First-principles data

With r²SCAN-D4/SMD//B3LYP-D4, we obtain for H3PO4-promoted Si–O hydrolysis in water of Si(CH3)(OH)2-OH (a cluster model of low-k organosilicate glass) (3 further explicit waters, etchant at 1 mol/L, associative path) (remark: this method missed its lab check; the change with temperature is unreliable) a log10 of the Eyring rate per bond in s⁻¹ (80 °C, 1 mol/L of etchant) of 0.3 and a log10 of the Eyring rate per bond in s⁻¹ (160 °C, 1 mol/L of etchant) of 0.8.
Calculations on Ar trapped at a vacancy in Pd (space group Fm-3m) (Ar next to 12 Pd) with r2SCAN (remark: run without spin, though r2SCAN would give the crystal moments) yield a vibrational energy ħω of Ar in the fixed host (lowest of three modes) of 24 meV, a vibrational energy ħω of Ar in the fixed host (middle of three modes) of 24 meV and a vibrational energy ħω of Ar in the fixed host (highest of three modes) of 24 meV.
With r²SCAN+rVV10, we obtain for a (001)-oriented polar orthorhombic Hf0.5Zr0.5O2 film (space group Pca2_1) between two short-circuited TiC(110) electrodes (8 cation planes thick, ordered alloy, rock-salt TiC strained to fit the film, single domain, polarization counted from cubic fluorite, planes counted from the interface that the polarization points away from) (remark: not checked against measurements; an electrode reconstructed; an interface reacted) a mean cation Bader charge in cation plane 1 of 2.54 e, a mean cation Bader charge in cation plane 2 of 2.66 e, a mean cation Bader charge in cation plane 3 of 2.67 e, a mean cation Bader charge in cation plane 4 of 2.67 e, a mean cation Bader charge in cation plane 5 of 2.67 e and a mean cation Bader charge in cation plane 6 of 2.66 e.
Calculations on β-Ga2O3:Mn (C2/m) with [Mn] = 3.2×10²¹ cm⁻³ (8.33% of the Ga sites) (periodic array of neutral dopants, site beside 6 O, at the undoped r2SCAN lattice, site symmetry m, no spin-orbit coupling) with r2SCAN (remark: not checked against measurements; another form is close in energy, and other methods may prefer it) yield a calculated mean energy of the lowest majority-spin Mn d level in the gap (above the valence band edge) of 1.78 eV, a calculated bottom of the lowest majority-spin Mn d level in the gap (above the valence band edge) of 1.60 eV, a calculated top of the lowest majority-spin Mn d level in the gap (above the valence band edge) of 1.96 eV, a filling of the lowest majority-spin Mn d level in the gap of 100 % and a share on Mn of the lowest majority-spin Mn d level in the gap of 60 %.
Calculations on Cl loss from cyclo[CH(SiCl)CHCHCHCH]* to the surface, giving cyclo[CH(Si)CHCHCHCH]* + Cl*, on Si/Ti-terminated Ti5Si3(0001) with optB88-vdW//rev-vdW-DF2 (remark: the same calculation in rev-vdW-DF2 missed its lab check; the program warned about an electronic state) yield an activation barrier from the adsorbed reactant of 0.01 eV.
With RPBE on rescaled r²SCAN geometries, we obtain for a free-standing [110] nanowire (d = 0.8 nm) of OsAl (space group Pm-3m) (16 atoms per repeat, as Al8Os8) (remark: partly reconstructed from the ideal cut; functionals differ widely on its moments; its moments gain little, and may vanish with more k-points) a density of states at the Fermi level of 0.594 states/(eV atom).
Calculations on a Zn atom (neighbours O at 1.86, 1.92, 1.98 and 2.29 Å; nearest metal Zn at 2.70 Å; 2.68 Å from the defect) at an O vacancy (charge +2; the missing O was bonded to 1 In and 2 Zn; nearest metals In at 2.2 Å, Zn at 2.7 Å, Zn at 2.8 Å, Zn at 2.8 Å and Zn at 3.0 Å) in amorphous In-Ga-Zn oxide (In:Ga:Zn = 5:1:6) with HSE06 on r²SCAN geometries (remark: such values missed their lab check; a learned potential made the glass; includes a lasting rearrangement of the glass; the sign means little, as η is near 1) yield a quadrupole coupling C_Q of ⁶⁷Zn of 36.2 MHz and a field-gradient asymmetry η of 0.91.
Calculations on AlH3Cl* → AlH2Cl* + H* on Al/Ru-terminated RuAl(110) with RPBE//rev-vdW-DF2 yield an activation barrier from the adsorbed reactant of 0.02 eV.
With HSE06, we obtain for oxygen vacancy (V_O) in the vicinity of the Al2O3/In0.5Ga0.5As(110) interface (0.3 Å into the amorphous Al2O3 from interface 1, the upper (110) face of In0.5Ga0.5As against Al2O3) (remark: one site in one model; shallow levels aren't counted; includes a wider rearrangement of the stack) a stable charge across the gap of In0.5Ga0.5As of 0.00 e.
With HSE06 ΔSCF, we obtain for an O atom (bonded to 3 Hf at 2.06 to 2.18 Å; 2.5 Å from the defect's centre; 0.8 Å into the amorphous HfO2 from the interface) at N on O's site with added H (charge 0; 0.9 Å into the amorphous In3GaZn2O8 from the interface) in a stack of amorphous In3GaZn2O8 with an amorphous HfO2 overlayer (remark: atoms' shifts narrowly missed their lab check; one small model of the interface) a core-level O 1s binding-energy shift (relative to the same atom without the defect) of -0.03 eV.
Calculations on gaseous Cu(Me-amd)2⁻ (rearranged, anion of: bis(N,N'-dimethylacetamidinato)copper) with ωB97M-V//ωB97X-D3(BJ) yield a ground-state spin multiplicity of 1.
Calculations on gaseous AsHMe (name: hydrido(methyl)arsenic) with G0W0@ωB97X-D3(BJ)//ωB97X-D3(BJ) (remark: not checked against measurements) yield a binding energy of occupied level 7 (counted from the highest, with levels of like energy grouped) of 14.8 eV, a binding energy of occupied level 8 (counted from the highest, with levels of like energy grouped) of 18.3 eV, a binding energy of occupied level 9 (counted from the highest, with levels of like energy grouped) of 19.2 eV and a binding energy of occupied level 10 (counted from the highest, with levels of like energy grouped) of 23.1 eV.
Calculations on the reaction Ir(MeCp)(cod)* + O* → Ir(cyclo[C(CH2)CHCHCHCH])(cod)* + OH* on Ir(111) precovered with 5.0 O per nm² (1.61 nm² cell, cod: 1,5-cyclooctadiene) with rev-vdW-DF2 (remark: this method missed its lab check on clean surfaces' barriers; the clean surface's cell may differ in width) yield an energy of the transition state less that on the clean surface, both relative to the gas of 0.42 eV.
With r2SCAN, we obtain for an O atom (bonded to 3 Ga at 1.87 to 1.98 Å) in amorphous oxide with a metal composition of In:Ga:Zn = 1:4:1 (defect-free, quenched sample 4) (remark: such values missed their lab check; a learned potential made the glass) a quadrupole coupling C_Q of ¹⁷O of 5.87 MHz and a field-gradient asymmetry η of 0.42.
Calculations on a C dangling bond (backed by three Si, a C adatom over a second-layer C) near the interface of SiO2 on the polar faces of 4H-SiC (0.5 Å into the amorphous SiO2 from interface 1, the Si face, (0001), of 4H-SiC against SiO2, total charge 0, reaction: among the atoms of C• + H2O, a step that breaks Si-C and O-H and forms C-H) with r2SCAN (remark: one path at one site in one model; a more direct path may be much lower; the start is hardly a minimum; not checked against measurements) yield a forward barrier of 0.00 eV.
Calculations on Mn_Ga–Li_Ga in GaN (charge -1, Cs symmetry, local vibrational mode: the 3rd highest of 7, mostly of atoms other than the defect's Li, in a phonon gap) with HSE06 at r²SCAN's lattice (remark: its lab check passed, but had no case like this) yield a harmonic wavenumber of 490 cm-1.
Calculations on Sc_Hf–S_O in monoclinic HfO2 (space group P21/c) (charge 0, spin 1/2, on the O site with 3 Hf at a mean 2.08 Å, about C1 symmetry, nucleus: O with 3 Hf at 2.08 to 2.15 Å, 2.99 Å from the atom with the most spin) with PBEsol on HSE06 geometries (remark: this charge is never the stable one) yield an isotropic ¹⁷O hyperfine coupling a of -5.57 MHz, an axial ¹⁷O hyperfine coupling b (A∥ = a + 2b) of -4.49 MHz, a quadrupole coupling eQVzz/h of ¹⁷O of 1.53 MHz and a net spin on the atom (in its Voronoi cell) of 0.032 electrons.
With r2SCAN, we obtain for an O atom (bonded to 1 In and 2 Ga; 3.35 Å from the defect) at interstitial H (charge +1; as a hydroxyl; nearest metals Ga at 2.3 Å, Ga at 2.4 Å, Ga at 2.7 Å, Ga at 2.8 Å and In at 2.9 Å) in amorphous indium-gallium oxide (1:1 In:Ga) (remark: such values missed their lab check; a learned potential made the glass) a quadrupole coupling C_Q of ¹⁷O of 5.44 MHz and a field-gradient asymmetry η of 0.44.
Calculations on C on O's site with added H near the interface of amorphous Al2O3 on β-Ga2O3(-201) (0.8 Å into the β-Ga2O3 from interface 1) with HISS (remark: one site in one model; a metastable level in HSE06; the passivant doesn't stay bonded at the defect; the defect moves or rebonds away from this site; an unsure charge correction; the same calculation in HSE06 missed its lab check) yield a transition level above valence band of β-Ga2O3 (+7/+6) of 4.60 eV.
With r²SCAN+rVV10//rev-vdW-DF2, we obtain for CH2CH2OH on acac-precovered Rh(111) (1.9 acac/nm²) (1.57 nm² cell, acac: acetylacetonate) (remark: the same calculation in rev-vdW-DF2 missed its lab check on clean surfaces; the slab's lower magnetic state isn't used; the clean surface's cell may differ in width) a change in adsorption energy from the clean surface (positive if weaker) of -0.22 eV.
With DD-r²SCAN, we obtain for C on O's site next to Ga on Si's site in alpha-quartz SiO2 (space group P3221) (in its lowest form at each charge) (remark: not checked against measurements) a transition level above valence band (0/-1) of 5.53 eV, a pressure coefficient of the transition level's height above the valence band (0/-1) of 144 meV/GPa and a pressure coefficient of the transition level's depth below the conduction band (0/-1) of -15 meV/GPa.
Calculations on the etch step (*N)3Si(NH2) + HF(g) + HF(g) → (*N)3SiF + HF(g) + NH3(g) (HF replacing NH2, with a second HF as the proton's relay) on β-Si3N4(10-10) slab capped with 4.5 NH2/nm² and 4.5 NH/nm² (1.32 nm² cell) with RPBE//r²SCAN+rVV10 (remark: r2SCAN+rVV10 missed its lab check on barriers; a higher saddle may lie on the way; the saddle covers only a later part of the step; the saddle covers only part of the step) yield an activation barrier (from the adsorbed state) of 1.15 eV, a transition-state energy (relative to the separated reactants) of -0.12 eV and a reverse barrier (from the adsorbed products) of 1.28 eV.
Calculations on a kink in the [1-11]-oriented step on the (110) surface of Mo (space group Im-3m) (unreconstructed, from the vicinal (13 11 -4) and (11 7 -2) surfaces with kinks 9.0 and 7.2 Å apart and terraces 9.2 and 8.6 Å wide, mean of its two sorts of kink) with LDA on rescaled PBEsol geometries (remark: the same calculation in r2SCAN+rVV10 missed its lab check) yield a mean distance between thermal kinks (estimated at 25 °C for independent kinks) of 27000 nm.
Calculations on P_i in RhAl (space group Pm-3m) (most stable site, P next to 2 Al and 4 Rh) with r2SCAN yield a Bader charge of P of -1.17 e and a Bader volume of P of 15.1 Å³.